Computed values

r²SCAN on r²SCAN+rVV10 geometries predicts that the reaction Si-C + HBr → Si-Br + H-C of one molecule with one Si-C bond in organosilicate glass (SiCOH) with 25% of its bridges as Si-CH2-Si (Si32C16O48H32 model) (site selected as typical, Si–C distance 1.84 Å, first shell of 3 O and 1 C for the attacked Si, 2 H and 2 Si for the leaving C, Si–C–neighbor angles 110°, 110°, 110°) (remark: the same calculation in r2SCAN+rVV10 missed its lab check on reaction energies; the glass is a bond-switching model) has a ΔE_rxn (vs. free molecule + empty glass, negative = favourable) of 0.67 eV.
r²SCAN+rVV10//rev-vdW-DF2 predicts that the dissociation of adsorbed MoO(OH)Cl2 into adsorbed MoO2Cl2 and H on Mo/Si-terminated tetragonal MoSi2(110) (remark: this method puts whole depositions too far uphill) has a reaction energy E_rxn, non-interacting separate adsorbates of 0.01 eV.
rev-vdW-DF2 gives CH3NCH(a) → CH2NCH(a) + H(a) on the Pt(111) facet (remark: not checked against measurements) a reaction energy E_rxn, non-interacting separate adsorbates of 0.25 eV.
optB88-vdW//rev-vdW-DF2 predicts that the dissociation of adsorbed SiH2I2 into adsorbed SiHI2 and H on the Ni-covered, Si-terminated NiSi2(111) surface (15.6 Ni nm⁻²) (slab area 1.15 × 10⁻¹⁴ cm² per cell) (remark: not checked against measurements; an adsorbed state may be short-lived; it may split as it lands) has a reaction energy E_rxn, non-interacting separate adsorbates of 0.08 eV.
r²SCAN+rVV10//rev-vdW-DF2 predicts that the elementary step BH2OC(CF3)(CHC(CF3)(O))* → BHOC(CF3)(CHC(CF3)(O))* + H* over the Ir(111) slab (remark: not checked against measurements; a bond is so stretched that an adsorbate may be little more than its pieces; a lower, chelated state may have been missed) has a reaction energy E_rxn, non-interacting separate adsorbates of -0.17 eV.
rev-vdW-DF2 gives the reaction HfCp2(NH)Cl2* → HfCp2(NH)Cl* + Cl* on Hf/N-terminated HfN(100) (remark: this method puts whole depositions too far uphill) a reaction energy E_rxn, non-interacting separate adsorbates of -0.73 eV.
RPBE//rev-vdW-DF2 gives the reaction Al(dmap)I2* → AlI2* + dmap* on Al-terminated NiAl(100) (dmap: 1-dimethylamino-2-propoxide) (remark: this method puts whole depositions too far uphill; an adsorbate has partly split) a reaction energy E_rxn, non-interacting separate adsorbates of 0.04 eV.
r²SCAN+rVV10 gives the reaction SiH3* → SiH2* + H* (decomposition of an adsorbed fragment; the group's H moves to a surface Al atom that is three or more bonds from its site, and its Si atom bonds to a surface N atom that is two bonds from its site) at two bonded surface atoms (Al-H and N-SiH3) on AlN(10-10) slab, otherwise clean (simulation box cross-sectional area: 1.23 nm2) (remark: not checked against measurements) a total-energy change on reaction of 1.00 eV.
optB88-vdW//rev-vdW-DF2 gives CH2CCH(CH2)O(a) → CH2CH(O)CCH(a) + H(a) on the Rh(100) facet (remark: not checked against measurements) a reaction energy E_rxn, non-interacting separate adsorbates of -0.32 eV.
RPBE//rev-vdW-DF2 gives the reaction Ni(CH2CHCH2)(Cp)* → Ni(cyclo[CCHCHCHCH])(CH2CHCH2)* + H* on Ni/Si-terminated NiSi(010) (axes b < a < c) (remark: this method puts whole depositions too far uphill; an adsorbate's ring lies on the surface, and has nearly left its metal) a reaction energy E_rxn, non-interacting separate adsorbates of -0.71 eV.
rev-vdW-DF2//r²SCAN+rVV10 predicts that the reaction O-Ga(NMe2)2* + H2O → O-Ga(NMe2)(OH)* + HNMe2 (co-reactant's ligand exchange; following O-H* + Ga(NMe2)3 → O-Ga(NMe2)2* + HNMe2; the grafted Ga is bonded to one O and one OH of the surface) on hydroxylated β-Ga2O3(010), with 5.8 terminal OH and 5.8 bridging OH per nm² (1.37 nm² cell) (remark: not checked against measurements; other bonds change too) has a reaction energy with both reactants and products at infinite separation of 0.03 eV and a desorption energy of the volatile product of 0.73 eV.
optB88-vdW//rev-vdW-DF2 predicts that the bond-breaking step CH3OH* → CH2OH* + H* on chlorine-precovered ruthenium (0001), 5.9 Cl nm⁻² (slab area 1.02 × 10⁻¹⁴ cm² per cell) (remark: not checked against measurements) has a reaction energy E_rxn, non-interacting separate adsorbates of 0.31 eV.
rev-vdW-DF2 gives the elementary step SiH4(ads) + I(ads) → SiH3(ads) + HI(ads) on the Si-terminated (110) surface of Mo5Si3 (remark: not checked against measurements) a reaction energy E_rxn, non-interacting separate adsorbates of 1.27 eV.
r²SCAN+rVV10 gives the reaction SiH2Cl* → SiHCl* + H* (decomposition of an adsorbed fragment; the group's H moves to a surface Ge atom that is bonded to its site, and its Si atom bonds to a surface Ge atom that is bonded to its site) at neighbouring atoms of two dimers in one row (Ge-SiH2Cl and Ge-Cl) on (001)-(2×1) surface of Ge, clean away from the reaction site (slab model with a 2.56 nm² lateral cell) (remark: not checked against measurements; the reference surface relaxed to a lower form) a reaction energy for forming the product at the most favorable site found of -0.14 eV.
ωB97M-V//r²SCAN+rVV10 predicts that the reaction O-H* + O-AlMe2* → (O)2AlMe* + CH4 (later ligand exchange; following O-H* + AlMe3 → O-AlMe2* + CH4; the grafted Al is bonded to one O and one OH of the surface) on hydroxylated hexagonal La2O3(0001) at a coverage of 10.0 OH per nm² (slab model with a 1.20 nm² lateral cell) (remark: not checked against measurements; may be largely strain; other bonds change too) has an energy change of reaction, final state = separated products of 0.29 eV, a reaction energy to the adsorbed products, before desorption of 0.06 eV and a desorption energy of the volatile product of 0.23 eV.
rev-vdW-DF2 predicts that loss of SiH3 from adsorbed Si3H8, giving SiH3SiH2* and SiH3*, on Si-terminated CoSi2(111) already carrying 1.8 PF3 per nm² (slab area 1.12 × 10⁻¹⁴ cm² per cell) (remark: not checked against measurements; an adsorbed state may be short-lived) has a reaction energy E_rxn, non-interacting separate adsorbates of -1.25 eV.
optB88-vdW//rev-vdW-DF2 gives SiCl2SiCl3* → SiCl3* + SiCl2* on the Si/Ti-terminated C54-TiSi2(131) surface, indexed with a < b < c (remark: not checked against measurements) a reaction energy E_rxn, non-interacting separate adsorbates of -1.43 eV.
rev-vdW-DF2 gives the splitting of adsorbed SiF3I into adsorbed SiF2I and one fluorine adatom on the silicon-terminated (210) face of HfSi (axis lengths b < c < a) (remark: not checked against measurements) a reaction energy E_rxn, non-interacting separate adsorbates of -1.49 eV.
rev-vdW-DF2 predicts that the reaction chd* → cyclo[CH2CHCHCHCHCH]* + H* on Si/Ti-terminated Ti5Si3(0001) (chd: 1,3-cyclohexadiene) (remark: not checked against measurements; the program warned about an electronic state) has a reaction energy E_rxn, non-interacting separate adsorbates of -0.99 eV.
RPBE//rev-vdW-DF2 predicts that *MoO2I2 + *Al → *MoO2I + *AlI on Mo(111) (remark: this method puts whole depositions too far uphill; a bond is so stretched that an adsorbate may be little more than its pieces; a pose with a barely broken bond is lower) has a reaction energy E_rxn, non-interacting separate adsorbates of 0.32 eV.
optB88-vdW//rev-vdW-DF2 predicts that the reaction Ni(tmeda)Cl2* + Al(CH3)2Cl* → Ni(tmeda)Cl* + Al(CH3)2Cl2* on Al-terminated Ni2Al3(10-11) (tmeda: tetramethylethylenediamine) (remark: this method puts whole depositions too far uphill) has a reaction energy E_rxn, non-interacting separate adsorbates of -0.33 eV.
r²SCAN+rVV10//rev-vdW-DF2 gives HF(ads) → F(ads) + H(ads) on Al3Ta(110) (Al termination) with 17.2 F nm⁻² preadsorbed (slab area 1.4 × 10⁻¹⁴ cm² per cell) (remark: not checked against measurements; the surface itself rearranges; the layer rearranges into a lower form than its reference; the layer has a lower arrangement that the search missed; may include a further rebuilding of the surface; the layer is metastable) a reaction energy E_rxn, non-interacting separate adsorbates of -1.18 eV.
optB88-vdW//rev-vdW-DF2 gives the reaction AlH2(Cp)* → AlH(Cp)* + H* on Al-terminated D023-ZrAl3(110) (remark: this method puts whole depositions too far uphill) a reaction energy E_rxn, non-interacting separate adsorbates of 0.25 eV.
r²SCAN+rVV10//rev-vdW-DF2 gives the reaction cyclo[CH2CH2CH2CHCHCH]* → chd* + H* on Al/Ru-terminated RuAl(110) (chd: 1,3-cyclohexadiene) (remark: not checked against measurements; the slab's lower magnetic state isn't used) a reaction energy E_rxn, non-interacting separate adsorbates of -0.38 eV.